Calculated properties

1. monoclinic HfO$_2$ (space group #14), complex of a tungsten-for-hafnium substitution and a silicon-for-hafnium substitution (W$_\text{Hf}$–Si$_\text{Hf}$), net spin moment: 2 μB for charge -2, 1 μB for charge -3, metastable defect configuration for charge -2: HSE06 hybrid DFT (remark: the pair isn't bound at some charges; such values missed their lab check) relaxation energy in charge state -2, from the equilibrium geometry of charge state -3 0.82 eV, Huang–Rhys factor in charge state -2, starting from the geometry of charge state -3 18, ħΩ (charge -2, -2/-3 configuration coordinate) 37 meV, relaxation energy in charge state -3, from the equilibrium geometry of charge state -2 0.72 eV, Huang–Rhys factor in charge state -3, starting from the geometry of charge state -2 16, ħΩ (charge -3, -2/-3 configuration coordinate) 34 meV
2. abstraction reaction NbF$_5$ + GeH$_3$ → NbF$_4$ + GeH$_3$F in the gas phase: CCSD(T)//ωB97X-D3(BJ) (remark: the same calculation in ωB97M-V missed its lab check on activation energies; its basis overbinds saddles with such heavy atoms, so the barrier is probably too low) Δ‡H at 298 K (doublet PES, referenced to separated reactants) 18.3 kJ mol⁻¹
3. the reaction SiH3Cl* → SiH2Cl* + H* on Si-terminated TaSi2(10-12) precovered with 9.2 Cl per nm², 1.53 nm² cell: optB88-vdW//rev-vdW-DF2 (remark: the same calculation in rev-vdW-DF2 missed its lab check on clean surfaces' barriers; the surface itself rearranges; the layer rearranges into a lower form than its reference; the layer has a lower arrangement that the search missed; the barrier may be too high, as the path starts above the reactants' lowest state; counts from the reactant's rearranged layer; the top may be too high, as its layer is in a higher form than the reactant's; may include a further rebuilding of the surface; the layer is metastable) forward barrier E$_a$,fwd, referenced to the adsorbed reactant 1.76 eV
4. Co (space group #194), constant hydrostatic P = 4 GPa, tension ∥ [0001], other σ$_{ij}$ relaxed, σ and ε referenced to the state under P alone: DFT (PBEsol) transverse strain along [2$\bar{1}$$\bar{1}$0] at 1% tensile strain -0.2 %, transverse strain along [2$\bar{1}$$\bar{1}$0] at 2.5% tensile strain -0.5 %, transverse strain along [2$\bar{1}$$\bar{1}$0] at 5% tensile strain -1.0 %, transverse strain along [2$\bar{1}$$\bar{1}$0] at 7.5% tensile strain -1.4 %, transverse strain along [2$\bar{1}$$\bar{1}$0] at 10% tensile strain -1.7 %
5. rocksalt NZr, vacancy-assisted diffusion of substitutional palladium on zirconium sites, path: the lowest for long-range travel: r2SCAN meta-GGA (remark: a rival form or path lies close; not checked against measurements) migration volume (positive if pressure raises the barrier) 3.9 Å³, strain derivative of the migration barrier for biaxial strain in the (001) plane (tensile positive), minimum over orientations -140 meV/%, strain derivative of the migration barrier for biaxial strain in the (001) plane (tensile positive), maximum over orientations -79 meV/%, lowest (signed) strain coefficient of the migration energy among orientations, under uniaxial tension along [100] -58 meV/%, highest change in migration barrier per unit tensile strain over all orientations, uniaxial stress along [100] -10 meV/%
6. C–SiH bond scission in cyclo[C(CH$_3$)(SiH)CHCHCHCH]* giving (MeCp)* + SiH* on Si-terminated HfSi(210) (lattice axes b < c < a): RPBE//rev-vdW-DF2 forward barrier E$_a$,fwd, referenced to the adsorbed reactant 0.58 eV
7. GeH$_2$(SiH$_3$)-H + NH$_2$O⁻ (aqueous Ge-H cleavage, SiGe cluster model), extra explicit waters: 3, etchant: 1 M, mechanism: associative: PBE0-D3(BJ)/SMD//B3LYP-D4 (remark: this method missed its lab check; ωB97M-V's barriers for Ge and SiGe are far above those from measured etch rates) ΔG‡(25 °C, largest rise from reactants or any earlier minimum) 119.2 kJ mol⁻¹, log₁₀(k$_{TST}$/s⁻¹) per bond (25 °C, [etchant] = 1 M) -8.1
8. an extra O atom in amorphous W2N, mean over cells, without zero-point energy: r2SCAN meta-GGA (remark: not checked against measurements; a site's energy may be too low, if the glass itself settled; a cell of the glass isn't fully settled; the settled glass's own saddles weren't calculated, which makes the barrier unsure; a most stable site has a host atom moved to another place, and a lower one may have been missed; the glass itself settled at a site, which makes this unsure; one hop may have a higher saddle; for H in metallic glasses such barriers are mostly above the measured ones; a learned potential made the glass) activation energy for diffusion Q$_d$ 2.99 eV
9. oxidative attack of H$_2$O$_2$ on the Si–Si bond of Si(SiH$_3$)(OH)$_2$–SiH$_3$ (a cluster representing silicon) in water, 4 addl. explicit H2O, 1 M etchant, alt. path (not lowest found), stepwise oxidation: LC-ωPBE-D3(BJ)/SMD//B3LYP-D4 (remark: this method missed its lab check) ΔG‡(25 °C, largest rise from reactants or any earlier minimum) 124.0 kJ mol⁻¹
10. amorphous Al2O3 on amorphous InGa3Zn2O8, O atom (bonded to 3 Al at 1.75 to 1.96 Å; 2.3 Å from the defect's centre; 5.4 Å into the amorphous Al2O3 from the other interface) at an O vacancy (charge +2; 5.2 Å into the amorphous Al2O3 from the interface) in a stack: HSE06 ΔSCF (remark: atoms' shifts narrowly missed their lab check; one small model of the interface) O 1s core-level shift relative to the same atom in the defect-free structure 0.97 eV
11. five-coordinate site of α-AlF$_3$(01$\bar{1}$2), ligand transfer F* + Al(C2H5)3 → C2H5* + AlF(C2H5)2, which hands C2H5 to a top Al atom (originally bonded to 5 F), surface area of 1.92 nm² per cell: r2SCAN+rVV10 (remark: the product has a lower form) length of the newly formed C-Al bond in the product 1.98 angstrom
12. gallium zinc oxide (amorphous, 2 Ga per 1 Zn), O atom (bonded to 2 Ga and 1 Zn; 2.41 Å from the defect) at interstitial H (charge +1; as a hydroxyl; nearest metals Ga at 2.3 Å, Ga at 2.5 Å, Ga at 2.5 Å, Ga at 2.7 Å and Zn at 2.8 Å): r2SCAN meta-GGA (remark: such values missed their lab check; a learned potential made the glass; includes a lasting rearrangement of the glass) ¹⁷O quadrupole coupling constant (C_Q) 5.28 MHz, η (EFG) 0.22
13. WOCl$_4$(ads) → WCl$_4$(ads) + O(ads) on WSi$_2$(112) (tetragonal, Si termination, I precoverage 5.6 nm⁻²), in-plane cell area 1.24 nm²: rev-vdW-DF2 (remark: this method missed its lab check on clean surfaces' barriers; the layer has a lower arrangement that the search missed; the barrier may be too high, as the path starts above the reactants' lowest state; the surface itself rearranges; the layer rearranges into a higher form than its reference, and a lower one may exist; may include a further rebuilding of the surface; the clean surface was searched harder than the layer; it binds differently on the clean surface) ΔΔE_TS (covered − clean, each vs. gas phase) 1.86 eV
14. otherwise unpassivated GaAs(110) surface, reaction H* + H* → H2(g) (recombinative desorption) at two top atoms that face each other across a trough (Ga-H and As-H), A = 1.35 nm² per surface cell: r2SCAN+rVV10 d(H–H) at the TS (bond formed) 1.23 angstrom, R(Ga-H) in the transition-state geometry, bond broken 1.74 angstrom, R(As-H) in the transition-state geometry, bond broken 1.72 angstrom, lower bound on the imaginary vibrational wavenumber of the transition state 1105 cm⁻¹
15. 3C-CSi, gallium-for-carbon substitution (Ga$_\text{C}$), charge state +1, 2 unpaired electrons, free-carrier scattering neglected, defect concentration 1 × 10²⁰ cm⁻³: PBEsol (partly with r2SCAN force constants) + T-matrix and Boltzmann transport (remark: the same calculation in r2SCAN missed its lab check on dopants that give free carriers; the defect's scattering is probably a little low; leaves out scattering by the defect's spin or reorientation; may not be converged in the phonon mesh; rough, as its electronic state depends on the k-points; sensitive to a small gap between the defect's levels) phonon thermal conductivity degradation (T = 300 K) 68 %, defect contribution to the thermal resistivity at 300 K 4.4 m K/kW
16. the gas-phase ligand exchange Nb(CH3)3Cl2 + SiH3N(CH3)2 → Nb(N(CH3)2)(CH3)3Cl + SiH3Cl: PBE0-D3(BJ)//ωB97X-D3(BJ) (remark: not checked against measurements) enthalpy change of the reaction at 298 K 17.6 kJ mol⁻¹